Simulation summary

Compound, System, Functional, Remark, Segregation energy from a substitutional site in bulk WSi2 (negative if bound) [eV]
Sb-for-Si substitution at the (211) twin boundary in C11b WSi2, "on a Si site at a distance of 2.0 Å from the grain boundary plane, 1 solute atom per 0.85 nm² of boundary", r²SCAN, not checked against measurements, 0.02